Simulation summary

DFT-HSE06 run on LaMnSbO6 [P312] finished: length of lattice vector a = 5.112 angstrom, c-axis lattice parameter = 5.216 angstrom, mass per unit volume = 5.791 g/cm³, mean NN distance = 1.968 angstrom
DFT-HSE06 run on RuCu3Al4 [P4/mmm] finished: B0 = 133 GPa
vdW-DF3-opt2 run on hexagonal ZrZn2 [P63/mmc] finished: calculated bandgap = 0.0 eV; vs expt.: ZrZn2 (cubic Laves, MgCu2 type, Fd-3m): band gap 0 eV (a metal, no gap)
TPSS run on orthorhombic HfSe2 [Pca21] (remark: doubtful: it includes the strain energy of another functional's geometry) finished: ΔHf = -1.2 eV/atom
MACE-MPA-0 (machine-learned potential) run on monoclinic CaTiSnO5 [C2/c] (remark: doubtful: it relaxed to a cell whose proportions differ from the given one's by over 8%) finished: ΔHf = -2.6 eV/atom
PET-OMat-S (machine-learned potential) run on monoclinic NbP2 [C2/m], +2.4% [010] uniaxial strain finished: lowest optical phonon frequency at Γ (imaginary shown as negative) = 152.0 1/cm
DFT-PBEsol run on RbK4F5 [C2/m] finished: ΔHf = -2.7 eV/atom
MACE-MPA-0 (machine-learned potential) run on Sr2Pt3Ge [R-3m] finished: lowest optical phonon frequency at Γ (imaginary shown as negative) = 47.12 1/cm